Mn₅FeCo₆ [Cmmm] | r²SCAN | net spin moment: 2.10 μB/atom
SrTiSiO₅ [P2₁2₁2₁] | HSE | net spin moment: 0.00 μB/atom
MgMoO4 [R-3] | r²SCAN+rVV10 | net spin moment: 0.00 μB/atom
Nb3O7 [P21/m] | r²SCAN+rVV10 | net spin moment: 0.00 μB/atom
Zr₁₅WO₉N₁₆ [R3] | GGA-PBEsol | net spin moment: 0.00 μB/atom
SrTh13RuS13 [Cmcm] | r²SCAN+rVV10 | net spin moment: 0.00 μB/atom
Sr2MnTaO6 [I4/m] | r²SCAN | net spin moment: 0.00 μB/atom
La₄CuSb₄ [P4̄3m] | r²SCAN | net spin moment: 0.00 μB/atom
orthorhombic K₃SbS₄ | r²SCAN+rVV10 | net spin moment: 0.00 μB/atom
MnIn₃₁As₃₁S [R3m] | r²SCAN+rVV10 | net spin moment: 0.00 μB/atom
Si₃C₃H₄ [Imm2] | r²SCANh | net spin moment: 0.00 μB/atom
Mn16TeSe15 [I-43m] | HSE | net spin moment: 0.00 μB/atom
Li₂BaSrSb₂ [P3̄m1] | r²SCAN | net spin moment: 0.00 μB/atom
SrY₈Si₉ [Cmcm] | DFT-LDA | net spin moment: 0.00 μB/atom
Pb₃HfO₈ [P2/c] | r²SCAN | net spin moment: 0.00 μB/atom
Mn₅Sc₂O₈ [Cmmm] | HSE (remark: the magnetic order is undecided) | net spin moment: 0.33 μB/atom
Cu11Mg4Sn4SbTe20 [I-42m] | r²SCAN+rVV10 | net spin moment: 0.00 μB/atom
BGO (Bi₄Ge₃O₁₂) | r²SCAN+rVV10 | net spin moment: 0.00 μB/atom
Ag₂SnSe₃ [Cc] | r²SCAN | net spin moment: 0.00 μB/atom
Cu₁₆SiB₁₅NSe₃₁ [P1] | r²SCANh | net spin moment: 0.00 μB/atom
In₂N [P3̄m1] | r²SCAN+rVV10 | net spin moment: 0.00 μB/atom
BaGeSiO₅ [P2₁/c] | HSE | net spin moment: 0.00 μB/atom
Ta2Si [I4/mcm] | r²SCAN+rVV10 | net spin moment: 0.00 μB/atom
Zn(IO3)2 [P21] | PBE0 | net spin moment: 0.00 μB/atom
Zn₃V₂O₈ [P4₃32] | r²SCAN+U | net spin moment: 0.00 μB/atom
CsIn2Sb3 [Pm] | r²SCAN+rVV10 | net spin moment: 0.00 μB/atom
Co₃Al₄ [Ia3̄d] | r²SCAN (remark: the magnetic order is undecided) | net spin moment: 0.00 μB/atom
ZrNb₂C₃ [C2/m] | r²SCAN | net spin moment: 0.00 μB/atom
RaCO₃ [Pbcm] | r²SCAN+rVV10 | net spin moment: 0.00 μB/atom
Li₃InTe₃ [Cmc2₁] | r²SCAN+rVV10 | net spin moment: 0.00 μB/atom
Y₂Se₃ [Immm] | r²SCAN+rVV10 | net spin moment: 0.00 μB/atom
Mn₃Al₃O₈ [C2/m] | HSE | net spin moment: 0.00 μB/atom